DFT results

| crystal | space group | case | method | result |
|---|---|---|---|---|
| Sc₆Zn₅Sn | - | thin film exposing the (010) face, ~7 Å thick ({110} of the parent cubic lattice), outermost Sc replaced by Mg | r2SCAN | DOS within ~0.2 eV of EF 0.497 states/eV per atom |
| triclinic Fe₆PdPt₃Ni₄ | P1 | - | MACE-MPA-0 (machine-learned potential) | GH 69.45 GPa; Young's modulus (Voigt–Reuss–Hill average) 185.1 GPa; maximum phonon frequency at Γ (simulation cell) 240.3 1/cm; formation energy referenced to the C2/m phases of Fe₃Pt₂Ni₂ and Fe₃Pd₂Ni₂ -0.235 meV per atom; Poisson's ratio νH in the Hill approximation 0.333; vL (polycrystal) 4.901 km s⁻¹ |
| orthorhombic AuAg | Pmma | (100) facet, 11.9 Å thick layer | r2SCAN+SOC | electron work function 4.82 eV |
| cubic PdBiS | P2₁3 | neutral missing Pd atom, 24-atom simulation cell | rMS-RPBEl | DOS within ~0.4 eV of EF 0.348 states/eV per atom |